Simulation summary

freestanding ZrO2 membrane with (110) faces and 6 cation layers, derived from the tetragonal P42/nmc polymorph, indexed on a 3.6 × 3.6 × 5.2 Å cell, with 4 H2O taken up on each face per 26 Å² cell / one-shot HSE06 on r2SCAN+rVV10 orbitals and geometries (remark: not checked against measurements; some molecules are loosely bound and turn easily; sensitive to the arrangement of H) / ΔIP vs. bare film (bulk VBM reference, mean of both surfaces) -1.39 eV
unsupported (111) nanosheet comprising 8 cationic layers of m-Hf0.5Zr0.5O2 (P21/c), Hf and Zr in alternate planes, with 4 H2O taken up on each face per 49 Å² cell / one-shot HSE06 on r2SCAN+rVV10 orbitals and geometries (remark: not checked against measurements; sensitive to the arrangement of H) / ΔIP vs. bare film (bulk VBM reference, mean of both surfaces) -0.94 eV
freestanding HfO2 membrane with (001) faces and 6 cation layers, derived from the tetragonal P42/nmc polymorph, indexed on a 3.6 × 3.6 × 5.2 Å cell, with 1 × (O replaced by NH) on each face per 25 Å² cell / one-shot HSE06 on r2SCAN+rVV10 orbitals and geometries (remark: not checked against measurements; it may have no barrier to the lower form; sensitive to the arrangement of H; only metastable) / ΔIP vs. bare film (bulk VBM reference, mean of both surfaces) -1.02 eV